Computed values

r2SCAN+rVV10 gives B1 CaO with 1 substitutional Be on the Ca sublattice per 16-formula-unit supercell (sp. gr. R3m, zero applied stress) (remark: not checked against measurements) an O character of the VBM of 0.97, a CBM Ca fraction of 0.94 and a CBM O fraction of 0.05.
r2SCAN+rVV10 gives perovskite (CaTiO<sub>3</sub>)_8 containing 1 Ca-site Na and 1 O-site F (most stable configuration found, stress-free, Pm symmetry) (remark: not checked against measurements) an O character of the VBM of 0.95 and a CBM Ti fraction of 0.95.
r2SCAN+rVV10 predicts that rutile TiO<sub>2</sub> with 1 Ti replaced by In and 1 interstitial hydrogen in a supercell of 16 formula units (lowest-energy configuration found, zero stress, space group P1) (remark: not checked against measurements; the rutile cell can't hold a distortion that may lower it) has an O character of the VBM of 0.98, a CBM Ti fraction of 0.95 and a CBM O fraction of 0.05.
r2SCAN+rVV10 predicts that an anatase cell of 12 TiO<sub>2</sub> units with 4 of its Ti sites occupied by V and 1 left vacant (lowest-energy configuration found, zero stress, space group P1) (remark: not checked against measurements) has an O character of the VBM of 0.97, a CBM V fraction of 0.62, a CBM Ti fraction of 0.23 and a CBM O fraction of 0.16.
r2SCAN+rVV10 predicts that layered perovskite Sr<sub>4</sub>Ti<sub>3</sub>O<sub>10</sub> (Ruddlesden-Popper type) with Ba occupying 4 of the Sr sites in every 2 formula units (most stable configuration found, relaxed to zero stress, Fmm2 symmetry) (remark: not checked against measurements) has an O character of the VBM of 0.99 and a CBM Ti fraction of 0.94.
r2SCAN+rVV10 predicts that perovskite BaZrO<sub>3</sub> with 2 Bi substituting for Ba and 1 Ba vacancy per 8 formula units (lowest-energy configuration found, relaxed to zero stress, space group P4mm) (remark: not checked against measurements) has an O character of the VBM of 0.98, a CBM Bi fraction of 0.41, a CBM Zr fraction of 0.39 and a CBM O fraction of 0.16.
r2SCAN+rVV10 gives SrZrO<sub>3</sub> (perovskite) with vacancy concentrations of 1/8 V_Sr and 1/8 V_O per formula unit (most stable configuration found, stress-free, Pm symmetry) (remark: not checked against measurements) an O character of the VBM of 0.96, a CBM Zr fraction of 0.56, a CBM O fraction of 0.30 and a CBM Sr fraction of 0.13.
r2SCAN+rVV10 predicts that a superlattice of alternating (110) layers of rock-salt MgO and ZnO (3 and 1 cation planes in turn, stress-free, space group Pmmm) (remark: not checked against measurements) has an O character of the VBM of 0.70, a Zn character of the VBM of 0.29, a CBM O fraction of 0.44, a CBM Zn fraction of 0.37 and a CBM Mg fraction of 0.19.
r2SCAN+rVV10 gives perovskite CaTiO3 with 1 Mg for Ti and 1 W for Ti in 8 formula units (lowest arrangement found, stress-free, space group P1) (remark: not checked against measurements) an O character of the VBM of 0.93, a CBM Ti fraction of 0.57, a CBM W fraction of 0.31 and a CBM O fraction of 0.11.
r2SCAN+rVV10 gives perovskite (CaTiO<sub>3</sub>)_8 containing 2 Ca-site Na and 2 Ti-site Nb (one SQS realization, zero-stress geometry, s.g. P1) (remark: not checked against measurements) an O character of the VBM of 0.95, a CBM Ti fraction of 0.71, a CBM Nb fraction of 0.23 and a CBM O fraction of 0.05.
r2SCAN+rVV10 gives perovskite (BaTiO<sub>3</sub>)_8 containing 1 Ti-site Mg and 2 Ba-site La (most stable of the configurations tested, unstressed, monoclinic Cm) (remark: not checked against measurements) an O character of the VBM of 0.98, a CBM Ti fraction of 0.91 and a CBM O fraction of 0.07.
r2SCAN+rVV10 gives perovskite SrTiO<sub>3</sub> with 2 Na substituting for Sr and 1 O vacancy per 8 formula units (lowest-energy configuration found, zero stress, space group P1) (remark: not checked against measurements; its symmetry isn't settled) an O character of the VBM of 0.99 and a CBM Ti fraction of 0.94.